compound & space group & functional & result \\
\hline
Fr$_4$RhO$_5$ & I4 & DFT-r2SCAN & net magnetic moment 0.00 μB/atom \\
Tutton salt Rb$_2$Cu(SO$_4$)$_2$·6H$_2$O & - & DFT-r2SCAN & gap slope with pressure -66.3 meV/GPa; theoretical gap slope with log volume 1.77 eV; theoretical least direct gap slope with log volume 1.77 eV; hydrostatic bulk modulus 26.7 GPa \\